We ran r²SCAN+D3(BJ) on Ruddlesden–Popper Ta2SrK2O7 and found that its lowest zone-centre optic mode frequency (negative when imaginary) is 68.51 cm^-1, its ⟨ε∞⟩ is 3.849, its zero-frequency electronic refractive index (directional average) is 1.962 and its ne − no is -0.107.
When GaHg2AgS4 (space group I-42m) (under biaxial strain of +2% in the (001) plane) is calculated with HISS+SOC, the lowest zone-centre optic mode frequency (negative when imaginary) is 31.46 cm^-1.
When InZnAg2 (space group I-4m2) is calculated with optB88-vdW, the computed VBM–CBM gap is 0.00 eV.
When Mg2Zn3O5 (space group Cm) is calculated with DFT-PBEsol (remark: doubtful), the hole effective mass (harmonic mean over directions) is 0.719 m_e.
We ran DFT-PBEsol on SnNiAg (space group P4/nmm) (remark: without LO-TO splitting) and found that its highest Γ-point phonon frequency is 216 cm^-1.
When InCo2Ti (space group Fm-3m) is calculated with DFT-PBEsol, the mean density of states in a window of roughly ±0.2 eV centred on EF is 0.462 states/eV per atom, the average vF is 3.111 10⁵ m/s, the spin polarisation in the vicinity of the Fermi level is 69.07 % and the highest spin moment of any atom is 0.638 μB.
We ran DFT-PBEsol on Li2NaSbBr6 (space group R-3) and found that its volume per atom is 28.2 Å^3/atom.
We ran DFT-r2SCAN on ordered Sn0.2Si0.8C (space group Imm2) and found that its hole effective mass (harmonic mean over directions) is 0.576 m_e, its shear modulus (VRH average) is 171.8 GPa, its aggregate Young's modulus Y (VRH) is 403.1 GPa, its Poisson's ratio (Hill) is 0.173 and its HV (empirical estimate) is 25.95 GPa.
We ran DFT-HSE06 on MoRbTeO6 (space group P312) and found that its computed VBM–CBM gap is 0.00 eV.
We ran SevenNet-0 (machine-learned potential) on NiCaBa (space group P21/m) (uniaxial strain ∥ [100]: +2%) (remark: doubtful: it relaxed to a cell whose proportions differ from the given one's by over 8%; without LO-TO splitting) and found that its highest Γ-point phonon frequency is 176 cm^-1.
When GaAgP2S6 (space group C2) is calculated with PET-OMat-S+D3(BJ) (machine-learned potential), the shear modulus (VRH average) is 14.39 GPa, the aggregate Young's modulus Y (VRH) is 37.40 GPa and the Poisson's ratio (Hill) is 0.300.
We ran DFT-r2SCAN on ReLi3O4 (space group I-42m) (at 10 gigapascals) and found that its volume per atom is 9.4 Å^3/atom.